Calculated properties

Task: estimate the r2SCAN+rVV10 result for LaPtSr in Pnma.
Answer: formation energy -0.77 eV/atom